DFT results

Calculations on the reaction Al(CH3CH(CH2)CH3)3* → Al(CH3CH(CH2)CH3)2* + CH3CH(CH2)CH3* on Al/Ni-terminated NiAl(110) precovered with 3.0 (Cp) per nm² (simulation cell of 1.64 nm² in the surface plane) with rev-vdW-DF2 (remark: the barrier may be too high, as the path starts above the reactants' lowest state; the saddle has no imaginary mode on a rigid slab) yield an Al–C distance in the transition state, breaking bond of 2.10 Å, a net Bader charge of the adsorbate at the transition state of -0.11 e and an E$_{ZPE}$(TS) − E$_{ZPE}$(IS) of 0.02 eV. With rev-vdW-DF2, we obtain for the reaction Al(CH2CHCH2)(C2H5)* → Al(CH2CHCH2)* + C2H5* on Al/Co-terminated CoAl(110) an Al–C distance in the transition state, breaking bond of 2.52 Å, a ν‡ (magnitude of the imaginary frequency, fixed slab) of 76 cm-1, a net Bader charge of the adsorbate at the transition state of 0.42 e and an E$_{ZPE}$(TS) − E$_{ZPE}$(IS) of -0.08 eV.